Computed values

The reaction F(g) → F(surface) on clean GaAs(110) surface after uptake of 5.9 F atoms/nm² (lateral cell area of 1.35 nm²) was studied in HSE06//r2SCAN+rVV10 (remark: r2SCAN+rVV10 missed its lab check on metals; a rebuilt layer, which a real surface needn't reach), where its average ΔE of reaction over the coverage range from zero to the present coverage equals -4.23 eV.
An Al atom (in CH3Al; bonded to C, and to 3 O of the surface) of the adsorbed product of the step O-H* + O-AlMe2* → (O)2AlMe* + CH4 (earlier: AlMe3 monomer binds at O-H and loses Me as CH4) on a-Ta2O5 functionalized with OH at 4.7 groups/nm² (areal coverage of 0.79 per square nanometer) was studied in HSE06 ΔSCF on r2SCAN+rVV10 geometries (remark: its lab check passed, but had no case like this; one small patch, and a learned potential made the glass; the surface is metastable, as it has a lower form; its calibration, in a metal, may not carry over; the product may have lower forms), where its Al 2p3/2 binding energy (referenced to the vacuum level of the adsorbate-free surface, calibrated to one measured line) equals 78.48 eV.
one adsorbed Ni atom on an Zn(0001) substrate was studied in transition-state theory on PBEsol (remark: the same calculation in r2SCAN+rVV10 missed its lab check on barriers; the adatom is partly embedded, or the surface buckles under it; the prefactor is assumed, and may be tenfold off; only a scale, as the barrier is under 3 kT), where its surface-diffusion hop rate per path, lowest-barrier direction, 25 °C equals 4.4e+12 s⁻¹, its surface-diffusion hop rate per path, lowest-barrier direction, 100 °C equals 5.9e+12 s⁻¹, its surface-diffusion hop rate per path, lowest-barrier direction, 250 °C equals 8.9e+12 s⁻¹ and its surface-diffusion hop rate per path, lowest-barrier direction, 400 °C equals 1.2e+13 s⁻¹.
Within RPBE//rev-vdW-DF2, the reaction CH3OH* → CH3O* + H* on Ru(10-15) precovered with 1.8 PhEt per nm² (1.69 nm² cell, PhEt: ethylbenzene) (remark: not checked against measurements) is found to have a surface reaction energy ΔE, each adsorbate in its own cell of -0.84 eV.
interstitial B in the subsurface of Si-terminated PtSi(011) (lattice setting b < a < c, 1.3 × 10¹⁴ B atoms/cm², most stable site at depth 2.37–4.73 Å) was studied in rev-vdW-DF2 (remark: this method missed its lab check on pure metals; a host atom moved far off its site), where its formation energy of absorbed B from gas-phase BH3 with 3/2 H2(g) as by-product (negative means exothermic) equals 1.18 eV.
Within PBEsol on r2SCAN geometries, Na migration by the vacancy mechanism in Ni3Si [Pm-3m] (on Ni's site, paired with a vacancy of Ni) (remark: not checked against measurements; an upper bound; activation energies built on it missed their lab check) is found to have a migration energy for three-dimensional diffusion of 1.34 eV and a peak energy of the highest impurity–vacancy exchange step, measured from the most strongly bound impurity–vacancy pair of 1.33 eV.
Within r2SCAN+rVV10 with HSE06 band edges, Nb on As's site in As2Se3 [C2/m] (on the 4i site with 6 Se neighbours at a mean 2.68 Å) (remark: this method missed its lab check) is found to have a highest stable defect charge state of 2 e.
Se interstitial within a freestanding 2H-WSe2 monolayer was studied in HSE06 hybrid DFT (remark: the same atoms are lower as another defect; such values missed their lab check), where its E_CBM - E(0/-) equals 0.24 eV.
Within HSE06 hybrid DFT, Al on Si's site next to Ti on Si's site in beta-Si3N4 [P63/m] (charge 0, spin 1/2, about C1 symmetry, nucleus: Ti with 4 N at 1.83 to 1.89 Å, part of the defect, 4.48 Å from the atom with the most spin) (remark: not checked against measurements) is found to have a ⁴⁷Ti QCC of -22.3 MHz and an electric field gradient asymmetry parameter of 0.86.
An Au substitutional on Al (Au(Al)) in OsAl [Pm-3m] was studied in PBEsol on r2SCAN geometries (remark: not checked against measurements), where its Au impurity formation energy, referenced to bulk Au and bulk Al equals 2.72 eV.
Within DFT-LDA, polar o-HfO2 co-doped on the cation sublattice with Ba (3.12%) and Mo (3.12%) (fully relaxed, single Hf30BaMoO64 SQS) (remark: not checked against measurements) is found to have a mean high-frequency relative permittivity of 5.34.
A recoiling O atom in HfO2 (monoclinic baddeleyite structure, axes a < b < c, β = 99°, bonded to 4 Hf, 192-atom cell at 0 K, kicked along [-0.2 -0.29 -1], 33° from pointing at a bonded neighbour, on a line that passes 0.9 Å from the O atom 2.5 Å ahead, one trajectory after a recoil of 42.8 eV) was studied in r2SCAN meta-GGA (remark: not checked against measurements), where its max. PE over trajectory frames (perfect lattice taken as zero) equals 30.14 eV.